Calculated properties

* trigonal ordered PtSe1.5Te0.5 in P3m1, -1% uniaxial strain along [1-100]: rVV10 softest optical mode frequency at q = 0 (negative if unstable) 32.72 1/cm
* rhombohedral InCdSbSe in R3m: LDA V/N 31 A^3/atom